Calculated properties

- tetragonal CdSnP2(100)/tetragonal ZnSnAs2(100) heterointerface, lattice match 2: r2SCAN+rVV10 with dielectric-dependent hybrid r2SCAN band edges (remark: not checked against measurements) valence offset (film less substrate) -0.46 eV, conduction offset (film less substrate) 0.20 eV
- tetragonal CdSnP2(101)/tetragonal AgAlSe2(101) heterointerface: r2SCAN+rVV10 (remark: this method missed its lab check) valence offset (film less substrate) 0.26 eV, conduction offset (film less substrate) -0.68 eV
- tetragonal MgGeP2(101)/tetragonal CuAlSe2(101) heterointerface, lattice match 2: DFT-HSE06 (remark: this method missed its lab check) valence offset (film less substrate) -0.26 eV
- cubic ScN(100)/SiC(110) [F-43m] heterointerface: DFT-HSE06 (remark: this method missed its lab check) valence offset (film less substrate) -0.06 eV
- monoclinic Ba2ZnO3(010)/rhombohedral GeTe(11-20) heterointerface: r2SCAN+rVV10 with HSE06 band edges (remark: this method missed its lab check) valence offset (film less substrate) -0.29 eV
- cubic ZnS(111)A/rhombohedral YOF(0001) heterointerface: r2SCAN+rVV10 with HSE06 band edges valence offset (film less substrate) 2.09 eV, conduction offset (film less substrate) -1.16 eV
- P63/mmc Zr2N2S(0001) on 6H SiC(0001)B: r2SCAN+rVV10 with HSE06 band edges valence offset (film less substrate) -0.72 eV, conduction offset (film less substrate) -2.20 eV
- trigonal Si3N4(10-10)/rhombohedral Bi2Te3(0001) heterointerface: r2SCAN+rVV10 with HSE06 band edges valence offset (film less substrate) -1.68 eV, conduction offset (film less substrate) 4.38 eV
- tetragonal Bi2OS2(001)/monoclinic HfSe3(001) heterointerface: r2SCAN+rVV10 with HSE06 band edges valence offset (film less substrate) 0.35 eV, conduction offset (film less substrate) 0.21 eV
- trigonal SrZn2As2(0001)/cubic PbS(111) heterointerface: r2SCAN+rVV10 with HSE06 band edges (remark: this method missed its lab check) valence offset (film less substrate) -0.15 eV, conduction offset (film less substrate) 0.63 eV
- cubic ZnRh2O4(110)/orthorhombic ZnSb(010) heterointerface: r2SCAN+rVV10 with HSE06 band edges valence offset (film less substrate) -1.34 eV, conduction offset (film less substrate) 1.01 eV
- tetragonal InGaAs2(001) [zincblende (100)]/tetragonal ZnGeAs2(100) heterointerface, lattice match 3: DFT-HSE06 (remark: not checked against measurements) valence offset (film less substrate) -0.01 eV
- tetragonal Zr3GeO8(001)/rhombohedral GeSb2Te4(0001) heterointerface: r2SCAN+rVV10 with HSE06 band edges valence offset (film less substrate) -3.83 eV, conduction offset (film less substrate) 1.76 eV
- cubic La2Sn2O7(100)/tetragonal Ba3SiO5(001) heterointerface: r2SCAN+rVV10 with HSE06 band edges valence offset (film less substrate) -0.54 eV, conduction offset (film less substrate) -1.03 eV
- P41212 TeO2(101) on F-43m ThNiSn(100): r2SCAN+rVV10 with HSE06 band edges valence offset (film less substrate) -2.80 eV, conduction offset (film less substrate) 1.09 eV
- Pmc21 AlGaN2(010) [wurtzite (10-10)] on Cmcm CaPtO3(001): r2SCAN+rVV10 with HSE06 band edges valence offset (film less substrate) -0.38 eV, conduction offset (film less substrate) 0.91 eV
- tetragonal BaS3(100)/monoclinic BiSe2(10-1) heterointerface: r2SCAN+rVV10 with HSE06 band edges valence offset (film less substrate) -1.19 eV, conduction offset (film less substrate) 0.56 eV
- tetragonal Zr3GeO8(001)/hexagonal CdS(11-20) heterointerface: r2SCAN+rVV10 with HSE06 band edges valence offset (film less substrate) -1.86 eV, conduction offset (film less substrate) 1.66 eV
- tetragonal CdSnP2(101)/tetragonal AgGaSe2(101) heterointerface: DFT-HSE06 (remark: this method missed its lab check) valence offset (film less substrate) 0.15 eV, conduction offset (film less substrate) -0.05 eV
- cubic GaP(100)/tetragonal AlInAs2(001) [zincblende (100)] heterointerface: r2SCAN+rVV10 with HSE06 band edges (remark: this method missed its lab check) valence offset (film less substrate) -0.01 eV
- I4/mmm Ba2ZnN2(110) on Imma Zn2SnO4(001) [spinel (100)]: r2SCAN+rVV10 with HSE06 band edges valence offset (film less substrate) 2.62 eV, conduction offset (film less substrate) 0.99 eV
- hexagonal Na3As(0001)/cubic CsPbBr3(100) heterointerface: r2SCAN+rVV10 with HSE06 band edges (remark: this method missed its lab check) valence offset (film less substrate) 0.27 eV, conduction offset (film less substrate) 0.18 eV
- tetragonal BaTiO3(100)/cubic Cu3VSe4(100) heterointerface: r2SCAN+rVV10 with HSE06 band edges valence offset (film less substrate) -1.62 eV, conduction offset (film less substrate) -0.03 eV
- cubic AlSb(110)/cubic Sr3BiN(110) heterointerface: r2SCAN+rVV10 with HSE06 band edges (remark: this method missed its lab check) valence offset (film less substrate) -0.56 eV